With HSE06 hybrid DFT, we obtain for lanthanum substituting for hafnium in ferroelectric orthorhombic hafnium oxide (charge +2, spin 3/2, about C1 symmetry, nucleus: O with 3 Hf at 2.14 to 2.27 Å and 1 O at 2.29 Å, with the most spin) (remark: a lower, rearranged state exists; the ground state is unsure; the defect's images may have set the spin's place; the electron may be partly the host's own) an isotropic ¹⁷O hyperfine coupling a of -19.5 MHz, an axial ¹⁷O hyperfine coupling b (A∥ = a + 2b) of -31.3 MHz, a quadrupole coupling eQVzz/h of ¹⁷O of -9.06 MHz, a field-gradient asymmetry η of 0.05, a net spin on the atom (in its Voronoi cell) of 0.604 electrons and a net s spin on the atom (in its PAW sphere) of 0.012 electrons.